{"formula": "AgMg8Cd7Te16 (silver magnesium cadmium telluride)", "sg": "No. 6", "xc": "r2SCAN", "density [g/cm³]": 4.74, "energy above competing phases [meV/atom]": 25, "cohesive energy [eV/atom]": 2.65}
{"formula": "K2Si7As6", "sg": "No. 12", "xc": "r2SCAN+rVV10", "density [g/cm³]": 3.11, "energy above competing phases [meV/atom]": 36, "cohesive energy [eV/atom]": 3.86}
{"formula": "LiCuVO4 (lithium copper vanadium oxide)", "sg": "No. 74", "xc": "r2SCAN+U", "density [g/cm³]": 4.34, "energy above competing phases [meV/atom]": 5}
{"formula": "Li3Cu2Al5S10 (lithium copper aluminum sulfide)", "sg": "No. 122", "xc": "r2SCAN", "density [g/cm³]": 2.63, "energy above competing phases [meV/atom]": 7, "cohesive energy [eV/atom]": 4.26}
{"formula": "SmNb3O9 (samarium niobium oxide)", "sg": "No. 33", "xc": "r2SCAN", "density [g/cm³]": 6.18, "energy above competing phases [meV/atom]": 11}
{"formula": "CdGeN2", "sg": "No. 122", "xc": "r2SCAN", "density [g/cm³]": 6.76, "energy above competing phases [meV/atom]": 10, "cohesive energy [eV/atom]": 3.71}
{"formula": "LaBN2", "sg": "No. 167", "xc": "r2SCAN+rVV10", "density [g/cm³]": 5.72, "energy above competing phases [meV/atom]": 19, "cohesive energy [eV/atom]": 6.63}
{"formula": "Li2HgSiTe2S2", "sg": "C2", "xc": "r2SCAN", "density [g/cm³]": 4.65, "energy above competing phases [meV/atom]": 77, "cohesive energy [eV/atom]": 3.09}
{"formula": "Sr2ScGaSe5 (strontium scandium gallium selenide)", "sg": "No. 36", "xc": "r2SCAN", "density [g/cm³]": 4.84, "energy above competing phases [meV/atom]": 14, "cohesive energy [eV/atom]": 4.38}
{"formula": "TiRuCl6 (titanium ruthenium chloride)", "sg": "No. 43", "xc": "r2SCAN+U", "density [g/cm³]": 3.41, "energy above competing phases [meV/atom]": 21}
{"formula": "Li2In4GaAlSb4Te4", "sg": "No. 111", "xc": "r2SCAN+rVV10", "density [g/cm³]": 5.07, "energy above competing phases [meV/atom]": 27, "cohesive energy [eV/atom]": 3.08}
{"formula": "Sr7Pb2Ta2N6 (strontium lead tantalum nitride)", "sg": "No. 5", "xc": "r2SCAN+rVV10", "density [g/cm³]": 6.13, "energy above competing phases [meV/atom]": 54, "cohesive energy [eV/atom]": 4.97}
{"formula": "RbSiTe2", "sg": "No. 42", "xc": "r2SCAN", "density [g/cm³]": 3.71, "energy above competing phases [meV/atom]": 40, "cohesive energy [eV/atom]": 3.10}
{"formula": "LiMgPO4", "sg": "No. 146", "xc": "r2SCAN", "density [g/cm³]": 2.55, "energy above competing phases [meV/atom]": 36, "cohesive energy [eV/atom]": 5.31}
{"formula": "Y8HfN11", "sg": "P4mm", "xc": "r2SCAN", "density [g/cm³]": 5.85, "energy above competing phases [meV/atom]": 108, "cohesive energy [eV/atom]": 6.28, "states at Fermi level [per eV per atom]": 0.11}
{"formula": "Bi2Mg8Te5 (bismuth magnesium telluride)", "sg": "No. 156", "xc": "r2SCAN+rVV10", "density [g/cm³]": 4.21, "energy above competing phases [meV/atom]": 43, "cohesive energy [eV/atom]": 2.88}